DFT results

Q: What does PBEsol+DMFT at 600 K with a fixed double counting give for Zr4CoP (space group P4/mcc) (double counting: fixed, kelvin: 600)?
A: The magnetic ions' share of the states at the poorer edge of the gap by DMFT, taken as 0 if there is no gap or a wide band sets it is 0.0 %.